First-principles data

Al1 Ir1 (Pm-3m, no. 221), substitutional Mo on the Al sublattice at an anti-phase boundary on (110), shift vector 1/2[1-11], laterally offset from the ideal fault structure; PBEsol on r2SCAN geometries (remark: not checked against measurements; the guest's magnetic state differs between sites); segregation energy at the site closest to the fault plane (negative = bound) -1.331 eV
Al1 N1, Ge-vacancy pair (Ge_Al–v_N), charge -3, spin 1/2, about Cs symmetry, nucleus: N with 4 Al at 1.80 to 2.14 Å, 3.0 Å from the atom with the most spin; HSE06 hybrid DFT; isotropic ¹⁴N hfcc 4.93 MHz; dipolar hyperfine coupling T of ¹⁴N (A∥ = A_iso + 2T) 1.08 MHz; e²Qq/h (¹⁴N) -0.52 MHz; asymmetry parameter of the electric-field-gradient (EFG) tensor 0.01; site spin magnetisation (Voronoi-cell integration) 0.022 electrons; net s-electron spin within the atom's projector augmented-wave sphere 0.002 electrons
the reaction SiH3N(C(CH3)(NCH(CH3)2))(CH(CH3)2)* → SiH2N(C(CH3)(NCH(CH3)2))(CH(CH3)2)* + H* on Co/Si-terminated CoSi(100); harmonic transition-state theory on r2SCAN+rVV10//rev-vdW-DF2 (remark: the same calculation in rev-vdW-DF2 missed its lab check on barriers; a lower, chelated state may have been missed; it probably has a faster way to split; the slab's lower magnetic state isn't used); decadic logarithm of the forward rate coefficient in s⁻¹ at 200 °C 7.7; decadic logarithm of the forward rate coefficient in s⁻¹ at 300 °C 8.7; decadic logarithm of the forward rate coefficient in s⁻¹ at 400 °C 9.4
clean Rh(111) surface, band of the Al-Cl stretch of Cl bonded to Al (one mode per cell) at the reacting site after the step AlCl3 → AlCl2* + Cl*, A_cell = 1.0 nm²; DFT (PBEsol) (remark: not checked against measurements; the product may have lower forms); IR intensity per cell with the field normal to the surface 50 km/mol
the reaction Ti(N(CH3)2)3Cp(g) + 2 SiH4(g) → TiSi2(s) + C2H4(g) + 3 HCN(g) + 6 CH4(g); r2SCAN+rVV10//rev-vdW-DF2 (remark: this method missed its lab check, putting depositions too far uphill); ZPE-uncorrected reaction energy (electronic energies only) 0.67 eV; Gibbs free energy of reaction at 200 °C and 1 bar partial pressure of each gas -4.28 eV; Gibbs free energy of reaction at 300 °C and 1 bar partial pressure of each gas -5.30 eV; Gibbs free energy of reaction at 400 °C and 1 bar partial pressure of each gas -6.30 eV
a bilayer of GaSe-type GaInS2 (S-Ga-In-S from the bottom) on ZrS2 in AbC CbbC stacking, sites lettered from the bottom, anions in capitals, strained to a common lattice; DFT-LDA (remark: not checked against measurements); energy relative to AbC AccA stacking 62.90 meV per unit cell; d_int (distance between the layers' facing atomic planes) 3.485 Å; Δφ (electrostatic potential in vacuum, above minus below) -179.7 mV
an O vacancy near the interface of SiO2 on relaxed Si0.25Ge0.75(001), 0.1 Å into the Si0.25Ge0.75 from interface 1, total charge +1, reaction: Si-H-Si → Si-Si + H on a nearby anion; HISS (remark: one path at one site in one model; the products have a lower arrangement; not checked against measurements); reverse energy barrier 1.44 eV; reaction energy 0.71 eV
gas-phase ion-pair formation e⁻ + Ti(SiH3)(NMe2)3 → Ti(NMe2)3⁺ + SiH3⁻ + e⁻; B2GP-PLYP-D3(BJ)//ωB97X-D3(BJ) (remark: not checked against measurements); thermochemical threshold Eth(0 K) 6.77 eV
single Cr adatom on clean InP(110); rev-vdW-DF2 (remark: the same calculation in r2SCAN+rVV10 missed its lab check on barriers; the adatom is metastable, as it's lower once it enters or rearranges the surface; it may sink or react before it hops; it lies within the top layers, so is no ordinary adatom); adatom migration barrier for hopping in the most favourable direction 0.396 eV
baddeleyite (ZrO2), Ti-F pair (Ti_Zr–F_i), charge -2, spin 1/2, about C1 symmetry, nucleus: Zr with 7 O at 2.08 to 2.25 Å, 3.39 Å from the atom with the most spin; r2SCAN on HSE06 geometries (remark: hardly checked against measurements for such a metal; the isotropic part is numerically unsure by about 3 MHz; the isotropic part lacks core polarization; in a test radical the isotropic part was over 25% off the all-electron value); ⁹¹Zr isotropic hyperfine coupling constant -4.08 MHz
tetragonal SrTiO3 (I4/mcm), Au on Ti's site, charge 0, spin 1/2, about C1 symmetry; r2SCAN on HSE06 geometries (remark: this charge is never the stable one; some of the distortion may be the host's own); N↑ − N↓ summed over all Au atoms 0.41 electrons; N↑ − N↓ summed over all O atoms 0.50 electrons; N↑ − N↓ summed over all Sr atoms -0.01 electrons; N↑ − N↓ summed over all Ti atoms 0.10 electrons
HfZrO4 (Pc), Mg on Hf's site next to a vacancy of O, polar orthorhombic phase, Hf and Zr in alternate (001) planes, charge +1, spin 1/2, on the O site with 2 Hf and 1 Zr at a mean 2.11 Å, about C1 symmetry, nucleus: O with 2 Hf at 2.15 to 2.22 Å and 2 Zr at 2.20 to 2.22 Å, 2.73 Å from the atom with the most spin; HSE06 hybrid DFT (remark: this charge is never the stable one); principal component of A(¹⁷O) with the smallest absolute value 0.83 MHz; ¹⁷O principal hyperfine coupling constant (middle by magnitude) 0.84 MHz; principal component of A(¹⁷O) with the largest absolute value -10.7 MHz; core-polarization contribution to the ¹⁷O isotropic hyperfine coupling constant 2.90 MHz
clean bixbyite In2O3(111) surface, C atom (bonded to 3 H and Si; C-Si 1.85 Å) of intact adsorbed SiMe2(NMe2)2, surface coverage 0.56 nm⁻²; r2SCAN+rVV10; r(C-H) 1.09 Å; height relative to the topmost heavy atom of the surface before adsorption 2.3 Å
an O vacancy near the interface of amorphous ZrO2 on amorphous Al2O3, 5.4 Å into the amorphous ZrO2 from interface 1, total charge +2, reaction: H in the O vacancy + H on a nearby anion → the vacancy + H2; r2SCAN + transition-state theory with a kT/h prefactor (remark: one path at one site in one model; not checked against measurements); decadic logarithm of the forward rate constant in 1/s, corrected for zero-point energy, at 125 °C 9.7; decadic logarithm of the forward rate constant in 1/s, corrected for zero-point energy, at 400 °C 11.3; log10 kr (s⁻¹, ZPE-corrected, T = 125 °C) 7.2; log10 kr (s⁻¹, ZPE-corrected, T = 400 °C) 9.8
amorphous oxide with a metal composition of In:Ga:Zn = 3:1:1, O atom (bonded to 2 In and 2 Ga; 2.57 Å from the defect) at interstitial H (charge +1; as a hydroxyl; nearest metals Ga at 2.4 Å, In at 2.6 Å, Ga at 2.6 Å, In at 2.9 Å and In at 2.9 Å); LAK on r2SCAN geometries (remark: such values missed their lab check; a learned potential made the glass); electric quadrupole coupling constant C_Q of the O-17 nucleus 2.10 MHz
α-Al2O3, vanadium replacing Al, charge 0, spin 1, about C3 symmetry, nucleus: O with 3 Al at 1.84 to 1.97 Å and 1 V at 1.95 Å, 1.95 Å from the atom with the most spin, mean of 3 alike; r2SCAN on HSE06 geometries; CQ(¹⁷O) 1.92 MHz; site spin magnetisation (Voronoi-cell integration) 0.033 electrons